DFT results

With r2SCAN meta-GGA, we obtain for a random alloy of ScS0.233P0.767 in Fm-3m an energy of formation of -1.84 eV/atom.

With r2SCAN meta-GGA, we obtain for the (01-1) face of Rb4CuSi2O7 in P-1 (O-terminated, with Rb beneath) a tensile surface stress averaged over directions of 0.5 N/m.

With r2SCAN+rVV10, we obtain for a random alloy of Cu2CdSnTeS3 in I-42m a volume of 22.9 Å³/atom.

Calculations on a random alloy of LaV0.75Pd0.25O3 in P2_1/c with r2SCAN+U yield a mixing energy of 0.3 meV/atom, an interaction parameter of 0.007 eV per shared site, a density of 6.68 g/cm³ and a volume above Vegard's law of 1.2 %.

With DD-RSH-CAM, we obtain for the point defect H_{i} in orthorhombic perovskite strontium zirconium trioxide in Pnma a transition level above valence band (+1/-1) of 5.09 eV and a transition level below conduction band (+1/-1) of 1.50 eV.

Calculations on the (001) surface of Nb5Se2 in I4/mmm (ending in Se over Nb) with r2SCAN+rVV10 yield a surface energy of 0.27 J/m2.

With r2SCAN with HSE06 band edges, we obtain for K on Ba's site in BaAg2MgV2O8 in P-3 (in equilibrium with the phases into which the crystal would decompose) (remark: further charges may be stable) a formation energy with Fermi level at valence band top (charge 0) of 1.03 eV and a formation energy with Fermi level at valence band top (charge -1) of 1.92 eV.

With r2SCAN meta-GGA, we obtain for a random alloy of Sc0.75Mo0.25N in Fm-3m an energy of formation of -1.76 eV/atom.

With r2SCAN+rVV10, we obtain for the point defect V_{Te}[0] in ordered CdTe0.75Se0.25 in P-43m (Te-rich regime) a unrelaxed formation energy of 3.61 eV and a change of net moment of 0.0 μB.

With r2SCAN+U, we obtain for BaCoF4 in Cc a nearest neighbours (Co–F) of 1.99 Å and a nearest neighbours (Ba–F) of 2.63 Å.

With r2SCAN+rVV10, we obtain for a neutral Si vacancy in GeSiTe3 in P-31m (Si-rich) a unrelaxed formation energy of 2.95 eV.

Calculations on Cu3SnO4 in Cm with r2SCAN meta-GGA yield a net moment of 0.13 μB/atom.